{"compound": "two-step thermal ALD of Ir on Ir(111), with an IrCl(CO)3 dose followed by a 1,3-cyclohexadiene dose", "system": "doses: 10 Pa for 2 s then 100 Pa for 10 s, with 5 s purges, chd: 1,3-cyclohexadiene", "method": "a mean-field microkinetic model on rev-vdW-DF2 (worse than guessing on published processes)", "remark": "this model missed its lab check; the model has no sink for the precursor's carbon, so any that stays limits growth; unlimited, CVD-like growth from an endless supply of gas, with solid C favoured", "net Ir growth per cycle (300 °C) [atoms/nm²]": 2.1}